Calculated properties

[r²SCAN+rVV10] ordered Cs1.5K0.5WS4 (P-3m1, #164): nearest neighbours (W–S) = 2.16 Å, nearest neighbours (K–S) = 3.02 Å, nearest neighbours (Cs–S) = 3.47 Å
[r2SCAN] Ga3Mo (C2/m, #12): nearest neighbours (Mo–Ga) = 2.56 Å, nearest neighbours (Ga–Ga) = 2.58 Å